DFT results

We ran optB88-vdW//rev-vdW-DF2 on Hf(N(CH3)2)4(NH) adsorbed on Hf/N-terminated HfN(100) (remark: the same calculation in rev-vdW-DF2 missed its lab check; the program warned about an electronic state) and found that its energy of formation from Hf(s), CH4(g), NH3(g) and H2(g) is -0.22 eV.
When cleavage along the (01-12) plane of alumina (R-3c, No. 167) (corundum structure, cleaved between layers 1.35 Å apart, both surfaces O-terminated) is calculated with PBEsol on rescaled r2SCAN geometries (remark: not checked against measurements), the relaxed cleavage energy (sum over both faces, 1×1 cell) is 3.65 J/m2, the rigid decohesion energy (sum over both surfaces, no relaxation) is 4.67 J/m2 and the rigid-block cohesive strength estimated at the separation of maximum traction in r2SCAN is 40.2 GPa.
When the reaction Si3H8(g) + H* → Si2H5* + SiH4(g) (exchange with a surface group; the molecule's Si atom gives one of its own H atoms to the leaving group, and takes the surface's) at a surface Ge atom on H-covered Ge(110) (surface supercell of 1.36 nm²) is calculated with transition-state theory on HSE06-D3(BJ)//r2SCAN+rVV10 (remark: not checked against measurements), the log10 of the gas-surface reaction rate in s⁻¹ per free site at a reactant gas pressure of 1 Torr and 300 °C is -9.6, the log10 of the gas-surface reaction rate in s⁻¹ per free site at a reactant gas pressure of 1 Torr and 400 °C is -8.0, the log10 of the gas-surface reaction rate in s⁻¹ per free site at a reactant gas pressure of 1 Torr and 500 °C is -6.7, the log k (base 10, s⁻¹) referenced to the adsorbed state, T = 300 °C is -2.4, the log k (base 10, s⁻¹) referenced to the adsorbed state, T = 400 °C is -0.3 and the log k (base 10, s⁻¹) referenced to the adsorbed state, T = 500 °C is 1.3.
When the reaction Si2H6(g) → SiH3* + SiH3* (dissociative adsorption; the two halves go to neighbouring atoms of two dimers in one row) at whichever two nearby dimer atoms give the lowest path (bare Ge and bare Ge) on clean Si(001)-(2×1) with its surface layer replaced by Ge (surface supercell of 2.36 nm²) is calculated with transition-state theory on r2SCAN+rVV10 (remark: this method missed its lab check on barriers; a lower path may exist), the log k (base 10, s⁻¹) referenced to the adsorbed state, T = 800 °C is 7.7 and the log k (base 10, s⁻¹) referenced to the adsorbed state, T = 1000 °C is 8.4.
We ran PBEsol on r2SCAN+rVV10 geometries on a free-standing (001) film of 3 cation layers cut from polar orthorhombic (Pca21) Hf0.5Zr0.5O2 (polar axis c, Hf and Zr in alternate planes, with 2 H2O taken up on each face and 1 × (H⁺ taken off on the positive face and H⁺ added on the negative face) per 26 Å² cell) (remark: not checked against measurements; sensitive to the arrangement of H) and found that its vacuum-level shift on going from the negatively to the positively polarised face is 0.43 eV.
We ran r2SCAN+rVV10 on 1,2,4-triazole adsorbed on α-cristobalite SiO2(101) with 4.9 single silanols per nm² (coverage 0.61 × 10¹⁴ cm⁻², molecular state) (remark: this method missed its lab check) and found that its electronic adsorption energy ΔE_ads, exothermic negative is -1.16 eV.
When HfO2 (polar orthorhombic Pca2₁) doped with Nd on 6.25% of the cation sublattice and charge-balanced by vacancies on 1.56% of O sites (film orientation (001), biaxial strain +2%, alloy model: one Hf30Nd2O63 SQS, domain state: single, tensor axes: 1 = long axis, 3 = P direction from the fluorite reference) is calculated with PBEsol (remark: not checked against measurements), the C11 is 232 GPa, the C22 is 341 GPa, the C33 is 330 GPa, the C23 is 104 GPa, the C13 is 69 GPa and the C12 is 74 GPa.
When a pair made of a Zn-on-Ga antisite defect and the H interstitial in IGZO (P2/m, No. 10) (Ga and Zn ordered in rows, charge +1, spin 1/2, about C1 symmetry, nucleus: Zn with 5 O at 1.93 to 2.17 Å, part of the defect, 2.06 Å from the atom with the most spin) is calculated with HSE06, the ⁶⁷Zn electric quadrupole coupling e²qQ/h is 18.7 MHz, the EFG asymmetry parameter η is 0.56, the net spin within the atom's Voronoi cell is -0.002 electrons, the N_s↑ − N_s↓ in the atom's PAW sphere is -0.003 electrons, the integrated p spin density inside the atomic PAW sphere is -0.005 electrons and the d-projected spin magnetization within the atom's PAW sphere is 0.006 electrons.
When an extra Pb atom in amorphous SiO2 (mean over cells' lowest sites) is calculated with PBEsol on r2SCAN geometries (remark: not checked against measurements; a learned potential made the glass), the (+/2+) level relative to the valence band maximum is 2.53 eV and the (0/+) level relative to the valence band maximum is 3.66 eV.
When substitutional Zn at the Mo site 1.5 Å below the Si-terminated Mo3Si(110) surface (off-site relaxation of Zn) is calculated with rev-vdW-DF2 (remark: this method missed its lab check on pure metals), the Zn_Mo defect formation energy with chemical potentials from solid Zn and solid Mo is 1.00 eV and the segregation energy relative to the equivalent site 4.1 Å below the surface (negative if this site is favored) is -0.67 eV.
We ran transition-state theory on RPBE//r2SCAN+rVV10 on the reaction AlCl3 → AlCl2* + Cl* (dissociative adsorption) on bare Rh(111) facet (surface supercell of 0.99 nm²) (remark: r2SCAN+rVV10 missed its lab check on barriers; its electronic state is in doubt; r2SCAN+rVV10's magnetism here may be an artefact) and found that its log k (base 10, s⁻¹) referenced to the adsorbed state, T = 100 °C is 10.4, its log k (base 10, s⁻¹) referenced to the adsorbed state, T = 200 °C is 10.8, its log k (base 10, s⁻¹) referenced to the adsorbed state, T = 300 °C is 11.1 and its log k (base 10, s⁻¹) referenced to the adsorbed state, T = 400 °C is 11.3.
We ran LAK on r2SCAN geometries on a Ga atom (neighbours O at 1.83, 1.84 and 1.92 Å; nearest metal Ga at 2.95 Å; 1.56 Å from the defect) with the most spin in its sphere at an O vacancy (charge +1; the missing O was bonded to 2 Ga and 1 Zn; nearest metals Ga at 1.5 Å, Ga at 1.6 Å, Zn at 3.0 Å, Zn at 3.1 Å and Zn at 3.5 Å) in amorphous indium gallium zinc oxide with an atomic ratio of In:Ga:Zn = 1:3:6 (remark: a learned potential made the glass; this form is never the stable one in HSE06) and found that its N_s↑ − N_s↓ in the atom's PAW sphere is 0.078 electrons, its p component of the local spin magnetization in the PAW sphere is 0.084 electrons and its d spin density integrated over the atom's PAW sphere is 0.010 electrons.